## monoclinic HfO$_{2}$ in P2$_{1}$/c, In$_\text{Hf}$-Zr$_\text{Hf}$, charge +1, spin 1, about C1 symmetry, nucleus: In with 6 O at 2.08 to 2.33 Å, part of the defect, 2.2 Å from the atom with the most spin
PBEsol on HSE06 geometries results
remark: the isotropic part lacks core polarization
isotropic hyperfine coupling constant a$_{iso}$ for ¹¹⁵In: -76.7 MHz
axial component of the ¹¹⁵In hyperfine tensor, (A∥ − a$_{iso}$)/2: 1.55 MHz